Calculated properties

When an O atom (bonded to 2 In and 1 Ga; to 2 In and 2 Ga without the defect; 1.54 Å from the defect) at interstitial H (charge -1; as a hydroxyl; nearest metals Ga at 2.3 Å, In at 2.4 Å, Ga at 2.6 Å, In at 2.6 Å and In at 3.4 Å) in amorphous In-Ga-O with In:Ga = 3:1 is calculated with r2SCAN meta-GGA (remark: such values missed their lab check; a learned potential made the glass; it may ionize in a larger cell; metals trap two of the electrons, and in HSE06 such forms are almost never as stable as charge +1; the sign means little, as η is near 1), the ¹⁷O quadrupole coupling constant (C_Q) is 2.72 MHz and the EFG asymmetry parameter η is 0.97.

We ran ωB97M-V/SMD//B3LYP-D4 with no outer waters on the [VCl2(OH)2(H2O)2]⁻ anion in water (octahedral, S = 1) and found that its WBI_min(V–Cl) is 0.40, its largest V–Cl Wiberg bond order is 0.41, its lowest V–OH WBI is 0.74, its maximum vanadium–hydroxide bond order (Wiberg) is 0.75, its lowest V–O(H2O) WBI is 0.22 and its max. WBI(V–OH2) is 0.23.